Computed values

beta-Si3N4, iridium at the silicon position, charge state +1
functional: PBEsol (partly with r2SCAN force constants) + T-matrix
remark: not checked against measurements; the defect's scattering is probably a little low; a charged defect's resonance can depend on the cell's size; this method makes the pure crystal's conductivity far too high
lowest resonant phonon-scattering frequency, sharp or broad, from the scattering phase shifts: 2.5 THz

3C-SiC, zinc at the carbon position, defect charge +1, spin magnetic moment 3 μB
functional: HSE06 (partly with r2SCAN force constants) + T-matrix
remark: not checked against measurements; the defect's scattering is probably a little low; a charged defect's resonance can depend on the cell's size; leaves out scattering by the defect's spin or reorientation; from a small supercell, whose images affect the defect strongly
lowest resonant phonon-scattering frequency, sharp or broad, from the scattering phase shifts: 4.0 THz

cubic diamond (C), substitutional antimony atom, neutral charge state with 1 unpaired electron
functional: PBEsol (partly with r2SCAN force constants) + T-matrix
remark: not checked against measurements; leaves out scattering by the defect's spin or reorientation; rough, as its electronic state depends on the k-points; the force constants are rough; sensitive to a small gap between the defect's levels
lowest resonant phonon-scattering frequency, sharp or broad, from the scattering phase shifts: 5.8 THz

BN (space group F-43m), As on N's site, charge +2
functional: r2SCAN + T-matrix
remark: not checked against measurements; the defect's scattering is probably a little low; a charged defect's resonance can depend on the cell's size; rough, as its electronic state depends on the k-points; the force constants are rough
lowest resonant phonon-scattering frequency, sharp or broad, from the scattering phase shifts: 6.6 THz

wurtzite AlN, silver at the aluminum position, defect charge +1, spin magnetic moment 3 μB
functional: r2SCAN + T-matrix
remark: not checked against measurements; the defect's scattering is probably a little low; a charged defect's resonance can depend on the cell's size; leaves out scattering by the defect's spin or reorientation
lowest resonant phonon-scattering frequency, sharp or broad, from the scattering phase shifts: 3.3 THz